Simulation summary

Task: estimate the r²SCAN result for YbPdH$_3$ [Pm$\bar{3}$m].
Answer: ε$_2$^inter(0.5 eV) 145, ε$_2$^inter(0.75 eV) 33, ε$_2$^inter(1 eV) 11, ε$_2$^inter(1.25 eV) 3.8, ε$_2$^inter(1.5 eV) 2.0 and ε$_2$^inter(2 eV) 4.1

Q: What does HSE06 give for Bi$_2$BrF$_5$ [Immm]?
A: The theoretical electronic band gap is 4.58 eV.

Q: What does r2SCAN+rVV10 shifted to the HSE06 gap give for Ga$_4$Te$_3$ [Pnnm]?
A: The theoretical absorption onset energy minus bandgap is 0.08 eV, the photon energy hν at the 10 per micron onset of direct absorption is 1.49 eV, the coefficient of direct absorption for 589 nm light is 23 per μm and the ideal solar cell efficiency for a 0.5 μm thick absorber with direct absorption only is 16.6 %.

Task: estimate the r²SCAN result for Pt$_6$B [C2/c].
Answer: principal EFG component V$_{zz}$ at the B site 0.04 ×10²¹ V/m²

Q: What does r²SCAN give for ScPdAgZn [F$\bar{4}$3m]?
A: The volume-normalised absorption cross-section of a small spherical particle in water over 400–700 nm is 28 μm²/μm³ and the volume-normalised absorption cross-section of a small spherical particle in water over 700–1350 nm is 3.4 μm²/μm³.

Task: estimate the r²SCAN result for TiCuSi$_2$ [P4/nmm] (remark: metallic, and in good metals electrons carry most of the heat).
Answer: bulk/shear modulus ratio 1.42, longitudinal sound velocity 7.30 km s⁻¹, transverse sound velocity 4.40 km s⁻¹, Debye sound velocity v$_D$ 4.86 km s⁻¹, T$_D$ 607 K and minimum lattice thermal conductivity κ$_{min}$ 1.6 W m⁻¹ K⁻¹

Q: What does r2SCAN+rVV10 give for K$_2$UZr$_2$Se$_6$ [C2/m]?
A: The absolute value of eQV_zz/h at the zirconium nucleus is 7.45 MHz and the position of the highest-frequency peak in the zirconium NQR spectrum is 2.23 MHz.

Q: What does r2SCAN+U give for CuMgCoF$_6$ [C2/c]?
A: The distance between the nearest copper and fluorine atoms is 1.93 Å, the distance between the nearest magnesium and fluorine atoms is 1.93 Å and the distance between the nearest cobalt and fluorine atoms is 1.99 Å.

Task: estimate the r²SCAN result for Y$_2$CoNi [Amm2].
Answer: mean atomic spin moment of cobalt including its induced spin density 0.90 μ_B

Task: estimate the r²SCAN result for CaMg$_2$OsH$_8$ [P$\bar{3}$m1].
Answer: absolute value of eQV_zz/h at the magnesium nucleus 2.89 MHz and position of the highest-frequency peak in the magnesium NQR spectrum 0.866 MHz

Q: What does r²SCAN give for Zr$_3$Co$_2$Si$_7$ [P2/m]?
A: The average Bader volume per Zr atom is 13.7 Å³, the average Bader volume per Co atom is 14.6 Å³ and the average Bader volume per Si atom is 15.4 Å³.

Task: estimate the r²SCAN result for Rb$_2$PdF$_6$ [Fm$\bar{3}$m].
Answer: theoretical electronic band gap 2.82 eV